Computed values

Within r2SCAN, HCdOF (space group Pmn21) is found to have an average volume per atom of 12 Å3/atom.
Within PBEsol, Ta3NbNi2Si4 (space group Cm) is found to have an average volume per atom of 14 Å3/atom.
Within r2SCAN, MgIrZn2 (space group Fmmm) is found to have an average volume per atom of 14 Å3/atom.
Cd6MgZnS6Se2 (space group Fmm2) was studied in HSE06, where its average volume per atom equals 25 Å3/atom.